| crystal | space group | system | theory | remark | result |
|---|---|---|---|---|---|
| alpha-quartz silicon(IV) oxide | P3_221 | C on the O site adjacent to C on the Si site, charge +2, C1 symmetry, local vibrational mode: the 4th highest of 4, shared by the defect's C and C, in a phonon gap | r2SCAN | its lab check passed, but had no case like this | harmonic wavenumber 1004 cm-1; harmonic wavenumber (¹³C in place of ¹²C at both of the defect's C) 980 cm-1 |
| Si(100)-(2×1):H with one H bonded to each Si of every dimer | - | band of the symmetric Si-Cl stretch of Cl bonded to Si (mixed with the Si-Si stretch of Si bonded to C, two Cl and Si; one mode per cell) at the reacting site after the step Si-H* + Si(nPr)Cl3 → Si-Si(nPr)Cl2* + HCl, 1.2 nm² cell | PBEsol | the product may have lower forms | harmonic wavenumber 504 cm-1 |
| β-Si3N4 | P63/m | Mg on Si's site next to Ti on Si's site, charge -2, C1 symmetry, local vibrational mode: the highest of 4, mostly of atoms other than the defect's Mg | RPBE at r2SCAN's lattice | - | harmonic wavenumber 1195 cm-1 |
| α-aluminium oxide | R-3c | C on the Al site adjacent to C on the Al site, charge -4, C1 symmetry, local vibrational mode: the highest of 5, shared by the defect's C and C | PBEsol at r2SCAN's lattice | its lab check passed, but had no case like this | harmonic wavenumber 1821 cm-1 |
| hydroxylated (-111) surface of monoclinic HfO2 with 2.3 terminal OH/nm² and 2.3 bridging OH/nm² | - | band of the bend of OH bonded to two Hf (the lower in wavenumber of 2 such; 3 modes per cell) at the reacting site before the step O-H* + HfI4 → O-HfI3* + HI, 1.3 nm² cell | r2SCAN+rVV10 | such values missed their lab check in r2SCAN+rVV10 | harmonic wavenumber (intensity-weighted mean) 945 cm-1; harmonic wavenumber with D in place of H 689 cm-1 |
| gaseous SiFCl⁻ | - | doublet, anion of: chlorofluorosilylene | ωB97X-D3(BJ) | - | harmonic wavenumber (mode 1 of 3 in ascending order) 219 cm-1; harmonic wavenumber (mode 2 of 3 in ascending order) 377 cm-1; harmonic wavenumber (mode 3 of 3 in ascending order) 700 cm-1 |
| 4H-SiC | P63mc | Ga on Si's site next to interstitial H, 4H polytype, charge 0, C1 symmetry, local vibrational mode: the 2nd highest of 3, a bend or wag of H across its bond to C | r2SCAN | - | harmonic wavenumber 1319 cm-1; harmonic wavenumber (D in place of the defect's H) 997 cm-1; harmonic wavenumber (¹³C in place of ¹²C at a C 1.10 Å from the defect's H) 1315 cm-1 |
| Ge(100)-(2×1):H with one H bonded to each Ge of every dimer | - | band of the symmetric Hf-N stretch of N bonded to two C and Hf (mixed with the rock of CH3 bonded to N; one mode per cell) at the reacting site after the step Ge-H* + Hf(NMe2)4 → Ge-Hf(NMe2)3* + HNMe2, 1.3 nm² cell | rev-vdW-DF2 | the product may have lower forms | harmonic wavenumber 526 cm-1 |
| Si0.5Ge0.5(100)-(2×1) with the single dangling bond of every dimer atom passivated by H | - | band of the Si-H stretch of SiH bonded to two Ge and Si (mixed with the Si-H stretch of SiH bonded to Ge and two Si; 2 modes per cell), 1.2 nm² cell | rev-vdW-DF2 | one random arrangement of the alloy | harmonic wavenumber (intensity-weighted mean) 2083 cm-1 |
| gaseous IrHF⁻ | - | triplet, anion of: fluorohydridoiridium | ωB97X-D3(BJ) | - | harmonic wavenumber (mode 1 of 4 in ascending order) 438 cm-1; harmonic wavenumber (mode 2 of 4 in ascending order) 440 cm-1; harmonic wavenumber (mode 3 of 4 in ascending order) 464 cm-1; harmonic wavenumber (mode 4 of 4 in ascending order) 2004 cm-1 |
| aluminium arsenide | - | H in an interstitial position, charge +1, Cs but nearly C3v symmetry, local vibrational mode: the 2nd highest of 6 | r2SCAN | may lie within the host's longitudinal optical band | harmonic wavenumber 418 cm-1; harmonic wavenumber (64-site cell, one k-point) 422 cm-1; harmonic wavenumber (D in place of the defect's H) 409 cm-1 |
| GaN(0001) covered by 3/4 ML NH2 + 1/4 ML NH3 at Ga atop sites | - | band of the symmetric N-H stretch of weakly hydrogen-bonded NH2 bonded to Ga (6 modes per cell), 1.0 nm² cell | r2SCAN+rVV10 | the slab has an unscreened polarization field | harmonic wavenumber (intensity-weighted mean) 3440 cm-1; harmonic wavenumber with D in place of H 2487 cm-1 |
| zinc monoxide | - | C on the O site, charge -1, Cs symmetry, local vibrational mode: the 3rd highest of 3 | HSE06 at r2SCAN's lattice | its lab check passed, but had no case like this; may lie within the host's longitudinal optical band | harmonic wavenumber 596 cm-1 |
| gaseous MoI3 | - | name: molybdenum triiodide | ωB97X-D3(BJ) | - | harmonic wavenumber (mode 1 of 6 in ascending order) 33 cm-1; harmonic wavenumber (mode 2 of 6 in ascending order) 46 cm-1; harmonic wavenumber (mode 3 of 6 in ascending order) 47 cm-1; harmonic wavenumber (mode 4 of 6 in ascending order) 180 cm-1; harmonic wavenumber (mode 5 of 6 in ascending order) 300 cm-1; harmonic wavenumber (mode 6 of 6 in ascending order) 300 cm-1 |
| AlN(10-10), with one NH2 on each top Al and one H on each top N | - | band of the antisymmetric C-H stretch of CH3 bonded to Si (6 modes per cell) at the reacting site after the step N-H* + SiMe3(NMe2) → N-SiMe3* + HNMe2, 0.9 nm² cell | r2SCAN+rVV10 | the product may have lower forms | harmonic wavenumber (intensity-weighted mean) 3088 cm-1; anharmonic wavenumber (Morse estimate) 2960 cm-1; harmonic wavenumber with D in place of H 2283 cm-1 |
| monoclinic zirconium oxide | P2_1/c | C on the O site adjacent to Mg on the Zr site, charge +4, at a 3-fold site of O, C1 symmetry, local vibrational mode: the 3rd highest of 3, mostly of atoms other than the defect's C | HSE06 at r2SCAN's lattice | its lab check passed, but had no case like this | harmonic wavenumber 1127 cm-1 |
| gaseous SbCl2Br | - | name: bromodichloroantimony | ωB97X-D3(BJ) | - | harmonic wavenumber (mode 1 of 6 in ascending order) 104 cm-1; harmonic wavenumber (mode 2 of 6 in ascending order) 116 cm-1; harmonic wavenumber (mode 3 of 6 in ascending order) 144 cm-1; harmonic wavenumber (mode 4 of 6 in ascending order) 275 cm-1; harmonic wavenumber (mode 5 of 6 in ascending order) 379 cm-1; harmonic wavenumber (mode 6 of 6 in ascending order) 394 cm-1 |
| gaseous NiO(OH) | - | name: hydroxooxonickel | ωB97X-D3(BJ) | - | harmonic wavenumber (mode 1 of 6 in ascending order) 140 cm-1; harmonic wavenumber (mode 2 of 6 in ascending order) 191 cm-1; harmonic wavenumber (mode 3 of 6 in ascending order) 532 cm-1; harmonic wavenumber (mode 4 of 6 in ascending order) 656 cm-1; harmonic wavenumber (mode 5 of 6 in ascending order) 731 cm-1; harmonic wavenumber (mode 6 of 6 in ascending order) 3923 cm-1 |
| InGaZnO4 | P2/m | interstitial N, Ga and Zn ordered in rows, charge +2, C1 symmetry, local vibrational mode: the 2nd highest of 3 found about its light atoms, an asymmetric O-N-O stretch | RPBE at r2SCAN's lattice | its lab check passed, but had no case like this; further local modes may be missing | harmonic wavenumber 946 cm-1 |